Formula  Case  Method  Remark  Effect of solute on work of separation, per solute atom, Rice-Wang (positive = cohesion-enhancing, negative = embrittling), SiC-side fracture surface carrying the solute [eV]
S substituting for W at the coincidence interface of tetragonal WSi2(110) with Si-terminated 3C-SiC(111)  area per solute 0.71 nm², supercell with 4:9 surface cells, rotation angle 0.2°, in-plane strains in SiC of -1.7% and -2.5%  PBEsol  the same calculation in r2SCAN missed its lab check; an idealized interface, with no sites tried inside the SiC; includes a transfer of charge that parted faces wouldn't have  -3.29